At the GGA-PBE level, In<sub>3</sub>GaAs<sub>2</sub>Sb<sub>2</sub> (R3m) (+1% strain applied along the [11-20] axis) shows a lattice parameter c of 43.69 Å, a theoretical density of 5.309 g/cm^3, an average distance from each atom to its closest neighbor of 2.690 Å, a d<sub>min</sub>(Ga–first shell) of 2.687 Å, a longest center-to-vertex distance in the Ga coordination polyhedron of 2.728 Å and a mean transverse strain ε<sub>trans</sub> of -0.273 %.

According to GGA-PBEsol, MnTe (P6<sub>3</sub>/mmc) ((11-20)-plane biaxial strain: +1.5%) (remark: doubtful) has a lattice parameter c of 6.334 Å. As measured, unstrained MnTe (NiAs type (B8), P63/mmc) has a = 4.13, c = 6.71 Å.

At the GGA-PBEsol level, NbP (I41md) (+1.5% biaxial strain in the (100) plane) shows a lattice parameter c of 11.45 Å, a theoretical density of 6.513 g/cm^3, an average distance from each atom to its closest neighbor of 2.530 Å, a d<sub>min</sub>(Nb–first shell) of 2.526 Å, a longest center-to-vertex distance in the Nb coordination polyhedron of 2.540 Å and a perpendicular strain ε<sub>⊥</sub> along the (100) normal of -1.320 %. In experiments on unstrained NbP (NbP type, room-temperature phase, I41md), a = 3.325, c = 11.38 Å. In experiments on unstrained NbP (tetragonal, I41md), the density is 6.5 g/cm³ (298 K).

According to GGA-PBE, Sr<sub>2</sub>TiSnO<sub>6</sub> (I4/m) (+2% strain applied along the [110] axis) has a lattice parameter c of 8.070 Å, a theoretical density of 5.542 g/cm^3, an average distance from each atom to its closest neighbor of 2.120 Å, a d<sub>min</sub>(Sr–first shell) of 2.635 Å, a longest center-to-vertex distance in the Sr coordination polyhedron of 3.113 Å and a mean transverse strain ε<sub>trans</sub> of -0.454 %.

At the GGA-PBE level, ilmenite-type ZnGeO3 (R-3) (+1% uniaxial strain along [1-100]) shows a lattice parameter c of 14.06 Å, a theoretical density of 5.948 g/cm^3, an average distance from each atom to its closest neighbor of 1.925 Å, a d<sub>min</sub>(O–first shell) of 1.897 Å, a longest center-to-vertex distance in the O coordination polyhedron of 2.028 Å and a mean transverse strain ε<sub>trans</sub> of -0.308 %. Experiment gives ZnGeO3 (ilmenite type, high-pressure phase, R-3) a = 4.957, c = 13.86 Å.

According to GGA-PBEsol, pseudocubic CdIn<sub>2</sub>Se<sub>4</sub> (-3.6% strain applied along the [100] axis) has a lattice parameter c of 5.987 Å, a theoretical density of 5.554 g/cm^3, an average distance from each atom to its closest neighbor of 2.608 Å, a d<sub>min</sub>(Cd–first shell) of 2.639 Å, a longest center-to-vertex distance in the Cd coordination polyhedron of 2.639 Å and a mean transverse strain ε<sub>trans</sub> of 1.529 %. Experiment gives unstrained CdIn2Se4 (tetragonal pseudocubic, P-42m) a density of 5.54 g/cm³. Experiment gives unstrained CdIn2Se4 (α, P-42m) a = 5.81, c = 5.81 Å (300 K).

At the GGA-PBEsol level, ScBN<sub>2</sub> (P3m1) (external pressure of 5 GPa) (remark: doubtful) shows a lattice parameter c of 4.976 Å.

According to GGA-PBEsol, TaWN<sub>2</sub> (P-6m2) ((10-10)-plane biaxial strain: -2.25%) has a lattice parameter c of 5.614 Å, a theoretical density of 16.20 g/cm^3, an average distance from each atom to its closest neighbor of 2.161 Å, a d<sub>min</sub>(N–first shell) of 2.154 Å, a longest center-to-vertex distance in the N coordination polyhedron of 2.197 Å and a perpendicular strain ε<sub>⊥</sub> along the (10-10) normal of 1.627 %.